Simulation summary

TiCp2 adsorbed on Si-terminated TiSi(210) (axes b < c < a) by r2SCAN+rVV10//rev-vdW-DF2 (remark: the same calculation in rev-vdW-DF2 missed its lab check; the surface itself rearranges) -> formation energy, ΔE_form, using solid Ti, CH4 gas and H2 gas as references 10.24 eV
SiH2CH3 adsorbate on the CoSi(100) slab with mixed Co–Si termination and a pre-existing adlayer of 3.4 CO units per nm², 1.17 nm² cell by optB88-vdW//rev-vdW-DF2 (remark: the same calculation in rev-vdW-DF2 missed its lab check on clean surfaces) -> formation energy (gas-phase references: CH4, SiH4, H2) -1.00 eV, adsorption energy difference from the bare surface (positive if weaker) -0.15 eV
Al(CH3)Cl adsorbed on Al/Ru-terminated RuAl(110) by rev-vdW-DF2 (remark: this method missed its lab check) -> reaction energy to form it from solid aluminum and gaseous CH4, HCl and H2 -2.27 eV
SiH2OC(CH3)(CHC(CH3)(O)) on Ir(100) by RPBE//rev-vdW-DF2 (remark: the same calculation in rev-vdW-DF2 missed its lab check) -> formation energy referenced to gas-phase CH4, H2O, SiH4 and H2 4.77 eV